First-principles data

compound  symmetry  theory  remark  energy of formation [eV per atom]
In2TaNbO8  C2  DFT (r2SCAN)  -  -2.57
Rh3Co4Ti  Pmm2  DFT-PBEsol  -  -0.11
NbMoS3Se  Pm  TM  doubtful: it includes the strain energy of another functional's geometry  -1.01
BaMgO2  P4/nmm  DFT-PBEsol  -  -2.65